{"compound": "freestanding 6-cation-layer (100) slab cleaved from bulk C2/m β-Ga2O3", "system": "12.2 × 3.0 × 5.8 Å indexing cell, p(2×1), bare, 1 In_Ga per 35 Å² cell, dopants away from both surfaces in the middle layers", "method": "r2SCAN on r2SCAN+rVV10 geometries", "remark": "not checked against measurements", "solution energy (taking up bixbyite In2O3 and giving off β-Ga2O3) [eV per In]": 0.350, "doping-induced change in vacuum-level offset (absolute value) [eV]": 0.15}
{"compound": "one Si atom on free-standing graphene with a 21.8° tilt boundary of pentagons and heptagons", "method": "RPBE-D3(0) on r2SCAN+rVV10 geometries", "remark": "r2SCAN+rVV10 missed the one such barrier measured; bonds of the sheet break open; partly strain, at r2SCAN+rVV10's lattice constant", "E_TS for permeation (relative to the free atom) [eV]": 1.98, "energy relative to an adatom on the pristine sheet, at the transition state for passing through [eV]": 2.41}
{"compound": "P-4m2 phase of Si3Ge with arsenic substituted for 1.04% of its silicon atoms (3.8×10²⁰ dopants per cm³)", "system": "ordered alloy, periodic neutral dopants, 2Si+2Ge neighbor site, undoped r2SCAN lattice parameters, site sym. mm2, w/o SOC", "method": "HSE06 on r2SCAN geometries", "remark": "this method missed its lab check; another form is close in energy, and other methods may prefer it; the sampled k-points may miss some valleys", "Fermi energy measured from the top of the valence band [eV]": 1.176, "conduction-electron optical mass m_opt [m_0]": 0.427, "unscreened plasma frequency [eV]": 1.10}
{"compound": "amorphous In-Ga-Zn oxide (In:Ga:Zn = 1:4:1)", "system": "O atom (bonded to 3 Ga; 2.97 Å from the defect) at an O vacancy (charge +2; the missing O was bonded to 3 Ga; nearest metals Ga at 2.3 Å, Ga at 2.3 Å, Ga at 2.9 Å, Zn at 3.0 Å and Ga at 3.0 Å)", "method": "LAK on r2SCAN geometries", "remark": "such values missed their lab check; a learned potential made the glass; includes a lasting rearrangement of the glass", "¹⁷O quadrupolar coupling constant C_Q [MHz]": 5.60}
{"compound": "the reaction SiI2OH* → SiIOH* + I* on Si-terminated hexagonal MoSi2(10-11)", "method": "RPBE//rev-vdW-DF2", "remark": "the barrier may be too low, as DFT didn't follow the whole path", "activation energy from the adsorbed reactant [eV]": 0.13}
{"compound": "zinc-blende GeSi", "system": "substitutional palladium impurity at the silicon site", "method": "G0W0@r2SCAN + r2SCAN relaxation energies", "remark": "less sure for a partly filled d or f shell; not converged with the cell's size; not checked against measurements", "E(+1/0) - E_VBM [eV]": 0.35}
{"compound": "normal Si-N bond in the near-interface region of the Si3N4/Si(001) stack", "system": "1.8 Å into the amorphous Si3N4 from interface 1, total charge 0, reaction: among the atoms of Si-N + H2, a step that breaks H-H and forms Si-H, Si-H and N-H", "method": "HISS", "remark": "one path at one site in one model; a more direct path may be much lower; not checked against measurements", "activation barrier in the forward direction [eV]": 1.75, "backward barrier [eV]": 0.69}
{"compound": "adsorbate-free Cu(110)", "system": "reaction Ti(NMe2)4 → Ti(NMe2)3* + NMe2* (dissociative adsorption), lateral cell area of 1.08 nm²", "method": "r2SCAN+rVV10", "remark": "a structure isn't fully relaxed; crowded by its periodic images", "zero-point vibrational energy (ZPVE) correction to the barrier height, measured from the adsorbed state [eV]": -0.03, "zero-point vibrational energy (ZPVE) correction to the TS energy, relative to the separated reactants [eV]": -0.03}